DFT results

According to r²SCAN, P_S (site 3 of 3) in Y₃MnAlS₇ (space group P6₃, no. 173) (1 in 14) (remark: not the ground state) has an a-axis lattice constant of 9.682 Å, a length of lattice vector c of 6.157 Å, an average of the 5 shortest interatomic distances from the doping site of 2.703 Å and a volume change per atom of -0.296 %.
At the r²SCAN level, Sb_Zn (site 1 of 2) in MgHg₃Zn₂S₆ (space group Cm, no. 8) (1 in 6) shows an a-axis lattice constant of 15.00 Å, a unit cell dimension b of 4.131 Å, a length of lattice vector c of 9.506 Å, an average of the 4 shortest interatomic distances from the doping site of 2.665 Å and a volume change per atom of 2.490 %.
According to r²SCAN, Al_Mn in Ba₂MnS₃ (space group Pnma, no. 62) (12.5% Al) (remark: not the ground state) has an a-axis lattice constant of 8.874 Å, a unit cell dimension b of 4.308 Å, a length of lattice vector c of 17.16 Å, an average of the 4 shortest interatomic distances from the doping site of 2.300 Å and a volume change per atom of -0.432 %.
According to r²SCAN+D3(BJ), P substituting for Se in W2S3Se (space group P3m1) (1 in 4) has an a-axis lattice constant of 3.206 Å, a length of lattice vector c of 12.36 Å, an average of the 3 shortest interatomic distances from the doping site of 2.404 Å and a volume change per atom of -1.214 %.
At the r²SCAN level, Cl_N in 2H-AlN (1 in 36) shows an a-axis lattice constant of 3.124 Å, a length of lattice vector c of 5.041 Å, an average of the 4 shortest interatomic distances from the doping site of 2.388 Å and a volume change per atom of 2.375 %.
At the r²SCAN level, Mg5Rh6Sn (space group Cmmm) shows an a-axis lattice constant of 4.399 Å, a unit cell dimension b of 13.18 Å, a length of lattice vector c of 6.211 Å, a ρ_calc of 7.911 g cm⁻³, a mean nearest-neighbor separation of 2.676 Å and a minimum nearest-neighbour distance of 2.666 Å.
According to r²SCAN, Cd2Hg2Zn3Te7 (space group Cm) has an a-axis lattice constant of 7.796 Å, a unit cell dimension b of 4.500 Å and a length of lattice vector c of 25.98 Å.
According to r²SCAN, Ca₂Cu₄AlGe₃ (space group C222, no. 21) has an a-axis lattice constant of 5.711 Å, a unit cell dimension b of 5.715 Å and a length of lattice vector c of 10.47 Å.
According to r²SCAN, ordered Ga₀.₅Al₀.₅As (space group Pm, no. 6) has an a-axis lattice constant of 6.946 Å, a unit cell dimension b of 4.013 Å and a length of lattice vector c of 9.825 Å.
According to r²SCAN, InAl₂P₃ (space group R3, no. 146) has an a-axis lattice constant of 6.860 Å and a length of lattice vector c of 19.56 Å.
At the r²SCAN level, Ca2Cu3Zn (space group Fmmm) shows an a-axis lattice constant of 7.835 Å, a unit cell dimension b of 8.409 Å and a length of lattice vector c of 14.55 Å.
According to r²SCAN, Hf₂PSe (space group R3m, no. 160) has an a-axis lattice constant of 3.642 Å and a length of lattice vector c of 19.60 Å.